Simulation summary

1. scheelite-type lutetium orthovanadate, Lu-site Gd (Gd<sub>Lu</sub>), 1 of 4 replaced: r2SCAN substitution energy E<sub>sub</sub> 0.1 eV
2. Y<sub>2</sub>ZrZn<sub>3</sub> (space group #164), neutral antisite Zr on the Zn sublattice (Zr<sub>Zn</sub>) (8-fold site), 36-atom simulation cell, with respect to the elemental phases: r²SCAN+SOC ΔE<sub>f</sub> 1.8 eV
3. ordered Cu<sub>2</sub>HgSiTe<sub>1.5</sub>S<sub>2.5</sub> (space group #6): r2SCAN (remark: doubtful: the gap is so narrow that the bands may be inverted) directional harmonic mean hole mass ⟨1/m<sub>h</sub>*⟩⁻¹ 0.416 m0
4. VPd (space group P4/mmm), (110) surface, 3.8 Å film: PBEsol γ<sub>surf</sub> 2.4 J m⁻²
5. Mg<sub>2</sub>RuGa (space group #194), (10-10) surface, 7.5 Å slab: HSE06 computed E<sub>g</sub> 0.0 eV
6. Hf<sub>4</sub>GeC<sub>2</sub>Bi (space group #187), (11-20) surface, 5.0 Å slab: HISS electron work function 3.7 eV
7. BaPd<sub>2</sub>Cu<sub>3</sub> (space group #191), Pd-site Ag (Ag<sub>Pd</sub>), 1 of 12 replaced: r2SCAN lattice parameter a 5.421 Å, c 4.187 Å, ⟨d⟩ from the doped site to its 6 NNs 2.640 Å, lattice volume change on a per-atom basis 0.588 %
8. Cd<sub>2</sub>SnO<sub>4</sub> (cadmium stannate) (space group #12), (110) surface, 12.5 Å slab: r²SCAN+rVV10 IP 6.6 eV
9. Y<sub>4</sub>CSn<sub>2</sub> (space group #139), neutral C monovacancy (V<sub>C</sub>), 35-atom simulation cell, with respect to the elemental phases: PBEsol (remark: doubtful) ΔE<sub>f</sub> 1.4 eV
10. ScCoPdAl (space group #216), (110) surface, 4.3 Å slab: r2SCAN (remark: doubtful) electron work function 3.7 eV
11. RbCu<sub>2</sub>Br<sub>3</sub> (space group #63): r2SCAN lattice parameter a 10.18 Å, b 12.92 Å, c 5.197 Å
12. ZrTi2In5 (space group I4/mmm), (100) surface, 6.4 Å film: HSE06 electron work function 4.2 eV